Computed values

Ca1 Co1 N1 (space group No. 131) / r2SCAN / maximum magnetic moment on an individual atom: 1.40 μB / spontaneous magnetization: 0.00 T / E(lowest non-FM order) − E(FM): -241 meV per magnetic atom
Al1 Cr1 Mg1 O4 (space group No. 74), temperature: 600, mass of: Cr, mass: 27.0 / Boltzmann equation in r2SCAN+U, with Cr's mass set to 27 (remark: without scattering by spins) / κ_ph along b (600 K, Peierls–Boltzmann equation, r²SCAN+U, mass substitution on one element): 18.71 W m⁻¹ K⁻¹ / κ_ph ∥ c (600 K, phonon BTE, r2SCAN+U, mass of one atomic species changed): 19.12 W m⁻¹ K⁻¹